First-principles data

formula  space group  theory  remark  formation energy from the elements [eV per atom]  expt.
Ba2HfZrO6  Fm-3m  revPBE  doubtful: it includes the strain energy of another functional's geometry  -3.11  -
Hf2NbO8Sn  Amm2  revTPSS  doubtful: it includes the strain energy of another functional's geometry  -2.75  -
Co7Ge6V4  Im-3m  GGA-PBE  -  -0.21  -
S2SeTeZr2  P3m1  PBE+D3(BJ)  -  -1.38  -
Sb2CO5  Imm2  MACE-MPA-0 (machine-learned potential)  doubtful: it includes the strain energy of another functional's geometry  -1.31  -
CaMg2Pb  P4/mmm  PET-MAD-S 1.6 (machine-learned potential)  -  -0.11  -
dihafnium nitride (Hf2N)  P42/mnm  GGA-PBEsol  -  -1.41  -
CaO6PbZr2  P4/mmm  SevenNet-0 (machine-learned potential)  -  -2.76  -
Al4AsP2Sb  R3m  GGA-PBE  -  -0.42  -
BaSnNb2O6  P4/mmm  GGA-PBEsol  -  -2.49  -
Li2NbO6Ta  R3  PW91  -  -2.69  -
disodium tin trioxide (Na2SnO3)  Cmcm  GGA-PBEsol  -  -1.66  Na2SnO3 (phase not stated): formation enthalpy -276 kcal/mol (298 K)
BiNa6O8Sb  P2  MACE-MPA-0 (machine-learned potential)  -  -1.65  -
S3SeSn2  P3m1  PBE+D3(BJ)  -  -0.50  -
Hf2SnGeO8  C2/m  GGA-PBE  -  -2.28  -
Ge2SiTa  P-4m2  r²SCAN+SOC  doubtful: it includes the strain energy of another functional's geometry  0.66  -
ScAgF4  R-3m  GGA-PBE  -  -2.87  -
TaNiGe2  I4/mmm  PET-OMat-S (machine-learned potential)  -  0.06  -
BaCu2O4Sr  Amm2  GGA-PBE  -  -1.67  -
chalcopyrite zinc tin diarsenide  -  r2SCAN meta-GGA  -  -0.27  formation enthalpy -58.6 kJ/mol
AuCo2Ge4Pd  Pm  r2SCAN meta-GGA  doubtful: it includes the strain energy of another functional's geometry  -0.05  -
O6Sr2TiZr  Fm-3m  SevenNet-l3i5 (machine-learned potential)  -  -3.17  -
AlAs6BGa4  Cm  GGA-PBEsol  -  -0.19  -
AuInSb2  R3m  PET-MAD-S 1.6 (machine-learned potential)  -  0.03  -
Ge2Pd7Si2  P3m1  SevenNet-l3i5 (machine-learned potential)  -  -0.45  -
CHfSnTa  Pmm2  optB88-vdW  doubtful: it includes the strain energy of another functional's geometry  0.57  -
BaSrFeH6  F-43m  SevenNet-0 (machine-learned potential)  -  -0.53  -
AlAs2I2V  Cm  PBE+D3(BJ)  -  -0.27  -
TaGeSi  I4mm  vdW-DF-cx  doubtful: it includes the strain energy of another functional's geometry  -0.30  -
Ti2ZrMoC4  C2/m  r2SCAN meta-GGA  -  -0.78  -
WTaSSe3  P3m1  rev-vdW-DF2  -  -0.77  -
AlInO3  Pm-3m  PBE+D3(BJ)  -  -1.94  -